Simulation summary

Crystal; Symmetry; Theory; Total magnetic moment per atom [μ_B/atom]
ScGaO3; Pm-3m; DFT (r2SCAN); 0.00
Cu2VO3(AsO4); Cm; r²SCAN+U+rVV10; 0.00
Ag2CdGeTe2S2; C2; DFT (r2SCAN); 0.00
MgSeO3; Pnma; hybrid DFT (HSE06); 0.00
gamma-Cu5Zn8; -; DFT (PBEsol); 0.00
Rb3AuSn4; Pmmn; DFT (r2SCAN); 0.00
SrNb15C8; Cm; DFT (r2SCAN); 0.00
La6Ir2Cu; P-31m; DFT (PBEsol); 0.00
inverse Heusler Mn2CoSi; F-43m; DFT (r2SCAN); 0.75
TiWSi; Pnma; DFT (r2SCAN); 0.00
YBi3S6; P2_1/m; r²SCAN+rVV10; 0.00
Cs2PbO2; P-1; DFT (r2SCAN); 0.00